amorphous InGaZnO4 of low density (5.53 g/cm³), O atom (bonded to 2 In and 1 Ga; 3.36 Å from the defect) at an O vacancy holding two H (charge 0; as two H on metals; the missing O was bonded to 1 In and 2 Ga; nearest metals Ga at 1.6 Å, In at 2.2 Å, Ga at 2.5 Å, Zn at 2.9 Å and Ga at 3.6 Å)
functional: LAK on r2SCAN geometries
remark: such values missed their lab check; a learned potential made the glass
¹⁷O quadrupolar coupling constant C_Q: 4.36 MHz